Task: estimate the PET-OMAD-S (machine-learned potential) result for a neutral vacant Ge site (VGe) (next to 2 Ge and 7 Sc) in orthorhombic Sc3Ge4 (Cmcm) (in the germanium-rich limit, using a cell of 42 atoms).
Answer: E_form 1.8 eV

Task: estimate the LDA result for a neutral vacant Mg site (VMg) in orthorhombic CaMg2S3 (Immm) (30-atom simulation cell, with respect to the elemental phases) (remark: doubtful: it includes the strain energy of another functional's geometry).
Answer: E_form 5.7 eV

Q: What does optB88-vdW give for neutral antisite Pd on the Y sublattice (PdY) in trigonal YPdSn (P31m) (27-atom simulation cell, with respect to the elemental phases) (remark: doubtful: it includes the strain energy of another functional's geometry)?
A: The E_form is 2.4 eV.

Task: estimate the r2SCAN+D3(BJ) result for a neutral H interstitial (H_i) in monoclinic Rb2Na2ThO4 (C2/m) (27-atom simulation cell, with respect to the elemental phases).
Answer: E_form 1.0 eV